- TiCoGe (P-62m): DFT (r2SCAN) volume per atom 13.7 Å³/atom
- La8Ge5Se (I-4): DFT (r2SCAN) heat of formation -1.12 eV atom⁻¹
- orthorhombic NaMg₈Hg₂₂RuSe₃₂ (Cmm2, No. 35): hybrid DFT (HSE06) computed band-gap energy 0.65 eV
- rhombohedral Mg₃Cd(O₂)F₆ (01-12) (R-3, No. 148): r2SCAN+rVV10 valence band maximum below the vacuum level 6.92 eV
- triclinic Li₁₆Zn₈Al₁₆Se₃₇S₂ (P1, No. 1): r2SCAN+rVV10 net magnetization 0.00 μB per atom
- orthorhombic Sc₄TaN₅ (1 0 5) (Immm, No. 71): r2SCAN+rVV10 E_surf 1.71 J m⁻²
- B24SbAs23 (P31m), (10-10) surface: r2SCAN+rVV10 E_surf 1.57 J m⁻²
- orthorhombic Cu₂Sc₂O₅ (1 1 0) (Pna2₁, No. 33): the study of adsorption in HSE06 (starting from r2SCAN's structures) HSE06 adsorption energy of OH 0.49 eV